DFT results

With r2SCAN meta-GGA, we obtain for interstitial Mo in Mo3Al (space group Pm-3n) (remark: not checked against measurements) a migration activation volume of 0.4 Å^3, a Vineyard attempt frequency of 1.9 THz and a magnitude of the imaginary frequency at the saddle point of 2.4 THz.

Calculations on RuH* + H* → Ru* + H₂* on Ru(0001) with harmonic transition-state theory on r²SCAN+rVV10//rev-vdW-DF2 (remark: the same calculation in rev-vdW-DF2 missed its lab check on barriers) yield a log10 of the forward rate constant in site⁻¹ s⁻¹ at 200 °C and unit coverages of 7.4, a log10 of the forward rate constant in site⁻¹ s⁻¹ at 300 °C and unit coverages of 8.7, a log10 of the forward rate constant in site⁻¹ s⁻¹ at 400 °C and unit coverages of 9.5 and a log₁₀(k_−1/s⁻¹), reverse step, per site with θ = 1 for each reacting adsorbate, T = 300 °C of 12.7.

Calculations on substitutional Ir on the Rh site at the 1/2⟨110⟩ 60° dislocation in Rh (space group Fm3̄m) (slip vector 1/2⟨110⟩ on (111), line sense along ⟨110⟩, one defect per 8.0 Å of dislocation length) with GGA-PBEsol yield a nearest-neighbor distance of Ir in the bulk of 2.67 Å and a Löwdin charge of Ir in the bulk of 0.24 e.

With transition-state theory on optB88-vdW//r²SCAN+rVV10, we obtain for (benzene)(1,3-cyclohexadiene)ruthenium adsorbed on amorphous WO₃ with 4.1 × 10¹⁴ OH/cm² (model of W native oxide) (lateral cell area: 1.46 nm²) (remark: not checked against measurements; one patch of a glass that a learned potential made) an Arrhenius E_des for intact molecular desorption at 250 °C of 1.01 eV, a log10 of the rate coefficient for molecular desorption in s⁻¹ at 150 °C of 6.0, a log10 of the rate coefficient for molecular desorption in s⁻¹ at 250 °C of 8.3, a log10 of the rate coefficient for molecular desorption in s⁻¹ at 350 °C of 9.8 and a log10 of the rate coefficient for molecular desorption in s⁻¹ at 450 °C of 10.9.

Calculations on CpH adsorbed on W(110) with r²SCAN+rVV10//rev-vdW-DF2 (remark: the same calculation in rev-vdW-DF2 missed its lab check) yield an adsorbate binding energy (negative = attractive) of -2.98 eV and a formation energy relative to CH₄(g) and H₂(g) of 3.78 eV.

Calculations on the reaction CH2N* → HCN* + H* on Si-terminated TaSi2(10-12) with RPBE//rev-vdW-DF2 (remark: the surface itself rearranges) yield a transition-state energy relative to the adsorbed reactant of 1.52 eV.

Calculations on gaseous AsOBr2 (name: dibromooxoarsenic) with ωB97M-V//ωB97X-D3(BJ) (remark: not checked against measurements; spin-contaminated) yield an ionisation energy (vertical) of 10.15 eV.

With r²SCAN+rVV10, we obtain for Al₀.₇₅Sc₀.₂₅N in the flat-layer P6_3/mmc-type hexagonal structure (planarity imposed), 12.5% of cation sites occupied by In (no applied stress, one SQS realization with cell contents Al₃₀Sc₁₂In₆N₄₈) an effective coordination number of N of 4.4 and a mean bond length around N of 2.022 Å.

With HSE06-D3(BJ)//r²SCAN+rVV10, we obtain for the etch step (*O)2SiCl2 + Cl2(g) → (*O)SiCl3 + *OCl (Cl2 breaking the Si-O back bond) on OH-terminated α-quartz SiO₂(0001) (geminal silanols, 9.7 OH/nm²) (periodic slab with a lateral area of 1.44 nm²) (remark: not checked against measurements) an initial-state adsorption energy Ead (negative for binding) of -0.26 eV and a relative energy of the product (separated reactants = 0) of 2.22 eV.

With ωB97M-V//ωB97X-D3(BJ), we obtain for the gas-phase dissociation TiCl(OEt)⁺ → TiCl⁺ + OEt (remark: not checked against measurements; unsure, as CCSD(T) disagrees; a structure keeps a stray imaginary mode) an energy of dissociation at 0 K of 4.58 eV.

With ωB97M-V//ωB97X-D3(BJ), we obtain for the gas-phase dissociative electron attachment e⁻ + MgMe2 → MgMe⁻ + CH3 (remark: not checked against measurements) a thermodynamic threshold energy at 0 K of 1.94 eV.

Calculations on a Cl atom (bonded to P; one of 3 alike) of intact adsorbed PCl3 on bare Si(100), with buckled dimers (p(2×2)) (coverage 0.85 per nm²) with PBEsol ΔSCF on r²SCAN+rVV10 geometries (remark: not checked against measurements; at best metastable, as a reacted form is lower; less sure, as electrons probably drifted into a level that the hole pulls down) yield a Cl 2p3/2 binding energy minus that of Cl bonded to P in gaseous PCl₃ of -1.34 eV.

Calculations on H2 adsorbed on Ru/Si-terminated CsCl-type RuSi(110) with rev-vdW-DF2 yield a shortest H-Ru distance (adsorbate H, surface Ru) of 1.75 Å and a H–H bond length in the adsorbate of 0.89 Å.

Calculations on the reaction RhF3* → RhF2* + F* on Al/Rh-terminated RhAl(110) with RPBE//rev-vdW-DF2 (remark: this method puts whole depositions too far uphill) yield an energy of reaction with all species adsorbed separately of -0.88 eV.

With DD-r²SCAN, we obtain for Ru on Hf's site in monoclinic HfO2 (space group P21/c) (net spin 3 μB at charge +1 and 2 μB at charge 0) (remark: the host also self-traps holes; such barriers missed their lab check, and real ones can be far lower) a classical barrier for hole capture at charge state 0 (configuration-coordinate diagram) of 0.70 eV and a Marcus activation energy for hole capture by the defect in charge state 0 of 0.56 eV.

With RPBE ΔSCF on r²SCAN+rVV10 geometries, we obtain for an O atom (in C5O5W; bonded to C, and to Al of the surface) of reacted W(CO)6 (split into C5O5W (on Al and Ni) and CO (on Ni)) on clean NiAl(110) surface (adsorbed at an areal density of 1.08/nm²) (remark: its lab check passed, but had no case like this; other products may be lower) an O 1s core-electron binding energy (CEBE) from EF on a scale anchored to one measured line of 531.75 eV.

With ωB97M-V//ωB97X-D3(BJ), we obtain for the gas-phase dissociation BiCl⁻ → Bi⁻ + Cl (remark: not checked against measurements) an energy of dissociation at 0 K of 3.71 eV.

With GGA-PBEsol, we obtain for CaRh₂Ge₂ (space group I4/mmm) (remark: not checked against measurements) an electron-phonon coupling parameter of 0.210, a transport electron-phonon coupling constant λtr along a of 0.218, a transport electron-phonon coupling constant λtr along c of 0.211 and a logarithmic mean phonon energy, ω_log of 17.3 meV.

With r²SCAN+rVV10, we obtain for bis(ethylbenzene)molybdenum adsorbed on a full inhibitor layer of ethanol (bound by EtOH → C2H5O* + ½ H2; 6.7 per nm²), less one molecule per cell, on bare TiN(100) (1.78 nm² cell) (remark: not checked against measurements) an adsorption energy of the intact molecule, negative when bound of -0.89 eV.

Calculations on Ti on Si's site in Si2ON2 (space group Cmc21) with DD-RSH-CAM (remark: less sure for a partly filled d or f shell; the host's gap may be too wide; this method missed its lab check) yield a (0/1−) level relative to the valence band maximum of 5.01 eV, a (0/1−) level's depth below the conduction band minimum of 3.09 eV, a (1−/3−) level relative to the valence band maximum of 7.42 eV and a (1−/3−) level's depth below the conduction band minimum of 0.69 eV.

Calculations on platinum in an interstitial position in beta-Si₃N₄ (net magnetization 0 μB (q = +2), 1 μB (q = +1)) with HSE06 hybrid DFT (remark: the spin is unsure; a lower electronic state was found; such values missed their lab check) yield a 0 K emission peak width (FWHM) for capture of a CBM electron by the +2 charge state of 0.64 eV.

With PBEsol + Landauer transport, we obtain for the Si-rich antiphase boundary on (1 1 1) with displacement vector 1/2[1 0 0] in fluorite NiSi2 (remark: the same calculation in r2SCAN missed its lab check on pure metals' clean boundaries) an areal resistance of 0.949 fΩ m², a mean probability of electron backscattering at the interface of 36.8 % and an area-normalized Landauer conductance of 0.3881 ×10¹⁵ S/m².

Calculations on an O atom (bonded to C, and to Ga of the surface) of intact adsorbed acetic acid on clean GaAs(110) surface (adsorbed at an areal density of 0.74/nm²) with r²SCAN on r²SCAN+rVV10 geometries (remark: less sure, as electrons probably drifted into a level that the hole pulls down) yield a Q_Bader of O (final state, incl. core-hole charge) of -0.74 e and a screening electrons gained by the adsorbate with the core hole (Bader count, which overstates charge transfer) of 0.23.

Calculations on the reaction 1/2 Co2(CO)8(g) + 2/3 Si3H8(g) → CoSi2(s) + 4 CO(g) + 8/3 H2(g) with r²SCAN+rVV10//rev-vdW-DF2 (remark: this method missed its lab check, putting depositions too far uphill) yield a reaction energy (electronic) of 1.44 eV, a Gibbs free energy change at 200 °C for gaseous reactants and products each at 1 bar of -2.16 eV, a Gibbs free energy change at 300 °C for gaseous reactants and products each at 1 bar of -2.84 eV and a Gibbs free energy change at 400 °C for gaseous reactants and products each at 1 bar of -3.51 eV.

Calculations on Al→Ir substitution (Al in place of Ir) at the Σ3 (112)[11̄0] symmetric tilt GB in CsCl-structure IrAl (areal concentration: one antisite defect in every 0.88 nm²) with r2SCAN meta-GGA (remark: not checked against measurements) yield a minimum segregation energy over all sites, relative to a substitutional site in bulk IrAl (negative if bound) of -1.13 eV.

Calculations on the reaction CF₃CHFCHF₂(g) + e⁻ → CHF₂CHCF₃⁺(g, rearranged) + F⁻(g) + e⁻ (parent molecule: 1,1,1,2,3,3-hexafluoropropane) with r²SCAN-D4//ωB97X-D3(BJ) (remark: not checked against measurements) yield a thermodynamic threshold energy at 0 K of 10.35 eV.

With rev-vdW-DF2, we obtain for the band of the antisymmetric deformation of CH3 bonded to Si (mixed with the antisymmetric deformation of CH3 bonded to N; 4 modes per cell) at the reacting site after the step O-H* + SiMe2(NMe2)2 → O-SiMe2(NMe2)* + HNMe2 on hydroxylated α-Al2O3(0001), with 15.3 bridging OH per nm² (1.4 nm² cell) (remark: such values missed their lab check in r2SCAN+rVV10; the product may have lower forms) a harmonic vibrational frequency (intensity-weighted average) of 1427 1/cm.

Calculations on fluorine replacing selenium in zinc-blende ZnSe (space group F4̄3m) (Δμi = 0 for all elements, relative to the elemental phases) with rev-vdW-DF2 with HSE06 band edges (remark: not checked against measurements) yield a defect formation energy at mid-gap of -1.16 eV and a most stable charge state with the Fermi level at midgap of 1 e.

Calculations on TaNiB₂ (space group Pnma) (crystal structure from r2SCAN, cell edges b, a, c in order of increasing length) with HSE06 + Boltzmann transport with a constant mean free path (remark: the same calculation in r2SCAN missed its lab check; so anisotropic that a polycrystal's value can lie far from the mean) yield an apparent carrier concentration from the magnitude of the mean Hall coefficient at 295 K of 0.878 ×10²² cm⁻³ and a 295 K Hall mobility per nm of MFP of 3.29 cm2/V·s.

Calculations on W on Ga's site with added H near the interface of amorphous SiO2 on amorphous InGaZnO4 (model 2) (2.5 Å into the amorphous InGaZnO4 from interface 1) with HISS (remark: one site in one model; one charge is only metastable; the glass itself may hold the carrier; the passivant doesn't stay bonded at the defect; includes a wider rearrangement of the stack; an unsure charge correction; its depth differs with its charge; the same calculation in HSE06 missed its lab check) yield a trap energy ET − EV for the +4/+3 transition, with respect to the a-InGaZnO₄ valence band of 3.87 eV.

With ωB97M-V//ωB97X-D3(BJ), we obtain for the gas-phase fragmentation [WF₄(NH₂)]⁺ → [WF₄]⁺ + NH₂ (remark: not checked against measurements) an energy of dissociation at 0 K of 4.02 eV.

With ωB97M-V//ωB97X-D3(BJ), we obtain for the gas-phase dissociation Mo(NtBu)F2 → MoF2 + NtBu (remark: not checked against measurements) a bond strength (BDE, 0 K) of 4.78 eV.